DFT results

According to rev-vdW-DF2 on r²SCAN+rVV10 geometries, one CO molecule in reduced-density amorphous SiO2 (remark: not checked against measurements; the glass is a bond-switching model) has a barrier to permeation (highest point of the easiest path through the glass, relative to the free gas, median over 5 cells) of -0.05 eV and a barrier to diffusion (highest point of the easiest path through the glass, relative to the lowest site, median over 5 cells) of 0.24 eV.
According to r²SCAN on r²SCAN+rVV10 geometries, one HF molecule in p-OSG (SiCOH) with 2 CH3 per 3 Si (cell composition Si27C18O45H54) (remark: not checked against measurements; the glass is a bond-switching model; in some cells the top is approximate, as no saddle converged, or a lower path may be missing, or one of the path's saddles is unconfirmed, so the barrier may be too low) has a barrier to permeation (highest point of the easiest path through the glass, relative to the free gas, median over 5 cells) of -0.15 eV and a barrier to diffusion (highest point of the easiest path through the glass, relative to the lowest site, median over 5 cells) of 0.27 eV.
At the r²SCAN on r²SCAN+rVV10 geometries level, one CO2 molecule in a-C:H with a hydrogen content of 36 at.% (simulation cell C96H54) (remark: not checked against measurements; the glass is a bond-switching model; for the intact gas, which may also react with the glass) shows a barrier to permeation (highest point of the easiest path through the glass, relative to the free gas, median over 5 cells) of 2.25 eV and a barrier to diffusion (highest point of the easiest path through the glass, relative to the lowest site, median over 5 cells) of 1.84 eV.
At the rev-vdW-DF2 on r²SCAN+rVV10 geometries level, one HF molecule in SiBCN glass (H atomic fraction 8%, model stoichiometry Si28B24N54C8H10) (single-cell bottleneck, center-to-nearest-atom distance 2.46 Å in the pristine glass, closest approach 1.97 Å between H and C) (remark: not checked against measurements; the glass is a bond-switching model; for the intact gas, which may also react with the glass; the gas reacts beyond the saddle) shows a barrier to permeation (highest point of the easiest path through the glass, relative to the free gas) of -0.09 eV and a barrier to diffusion (highest point of the easiest path through the glass, relative to the lowest site) of 0.71 eV.
According to r²SCAN+rVV10, one NO molecule in amorphous silicon oxycarbide with 9% C and no H (modelled as Si42C10O64) (at one cell's bottleneck, in a ring of 9 Si and 9 O atoms, centred 2.42 Å from the nearest atom of the undisturbed glass, closest contact N to O 2.52 Å) (remark: not checked against measurements; the glass is a bond-switching model; the search can miss sites where the gas takes an electron or reacts) has a barrier to permeation (highest point of the easiest path through the glass, relative to the free gas) of 0.08 eV, a barrier to diffusion (highest point of the easiest path through the glass, relative to the lowest site) of 0.43 eV and a zero-point correction to the barrier to permeation of 0.04 eV.
According to r²SCAN on r²SCAN+rVV10 geometries, one NO molecule in SiOCN glass (H atomic fraction 11%, model stoichiometry Si40O40N18C10H14) (diffusion bottleneck of a single cell, ring with 7 Si, 2 N and 5 O, center 1.8 Å from the nearest atom of the guest-free host, shortest contact d(N–O) = 2.40 Å) (remark: not checked against measurements; the glass is a bond-switching model; the search can miss sites where the gas takes an electron or reacts) has a barrier to permeation (highest point of the easiest path through the glass, relative to the free gas) of 1.85 eV and a barrier to diffusion (highest point of the easiest path through the glass, relative to the lowest site) of 2.00 eV.
At the PBE0-D3(BJ) on r²SCAN+rVV10 geometries level, one N2 molecule in Si4O5N2 glass (diffusion bottleneck of a single cell, ring with 6 Si, 1 N and 5 O, center 1.98 Å from the nearest atom of the guest-free host, shortest contact d(N–O) = 2.49 Å) (remark: not checked against measurements; a learned potential made the glass) shows a barrier to permeation (highest point of the easiest path through the glass, relative to the free gas) of 1.82 eV and a barrier to diffusion (highest point of the easiest path through the glass, relative to the lowest site) of 2.08 eV.
According to rev-vdW-DF2 on r²SCAN+rVV10 geometries, one He atom in phosphosilicate glass with one P to eight Si (modelled as Si32P4O74) (at one cell's bottleneck, in a ring of 9 Si, 1 P and 10 O atoms, centred 2.14 Å from the nearest atom of the undisturbed glass, closest contact He to O 2.33 Å) (remark: not checked against measurements; the glass is a bond-switching model) has a barrier to permeation (highest point of the easiest path through the glass, relative to the free gas) of 0.26 eV and a barrier to diffusion (highest point of the easiest path through the glass, relative to the lowest site) of 0.30 eV.
According to rev-vdW-DF2 on r²SCAN+rVV10 geometries, one CO molecule in organosilicate glass (SiCOH) with 25% of its bridges as Si-CH2-Si (Si32C16O48H32 model) (at the bottleneck of one cell, ring of 8 Si, 2 C and 6 O atoms, centered 2.13 Å from the nearest atom of the unperturbed glass, shortest contact O–H 2.21 Å) (remark: not checked against measurements; the glass is a bond-switching model) has a barrier to permeation (highest point of the easiest path through the glass, relative to the free gas) of 0.92 eV and a barrier to diffusion (highest point of the easiest path through the glass, relative to the lowest site) of 1.23 eV.
According to r²SCAN+rVV10, one Xe atom in Si36O75H6 model of amorphous SiO2 with a 1:6 OH-to-Si ratio (passing through a ring of 12 Si and 12 O at one periodic cell's bottleneck, centred 2.36 Å from the nearest atom of the undisturbed structure, closest contact 2.89 Å between Xe of the gas and O of the glass) (remark: not checked against measurements; the glass is a bond-switching model) has a barrier to permeation (highest point of the easiest path through the glass, relative to the free gas) of 1.18 eV, a barrier to diffusion (highest point of the easiest path through the glass, relative to the lowest site) of 1.61 eV and a zero-point correction to the barrier to permeation of 0.01 eV.
At the PBE0-D3(BJ) on r²SCAN+rVV10 geometries level, one Ar atom in amorphous SiCN:H dielectric whose H atomic fraction is 39% (represented by Si36N22C28H54) (remark: not checked against measurements; the glass is a bond-switching model; in some cells the top is approximate, as no saddle converged) shows a barrier to permeation (highest point of the easiest path through the glass, relative to the free gas, median over 5 cells) of 0.58 eV and a barrier to diffusion (highest point of the easiest path through the glass, relative to the lowest site, median over 5 cells) of 0.70 eV.
According to PBE0-D3(BJ) on r²SCAN+rVV10 geometries, one Ne atom in amorphous Al2O3 (remark: not checked against measurements; a learned potential made the glass) has a barrier to permeation (highest point of the easiest path through the glass, relative to the free gas, median over 5 cells) of 2.96 eV and a barrier to diffusion (highest point of the easiest path through the glass, relative to the lowest site, median over 5 cells) of 2.57 eV.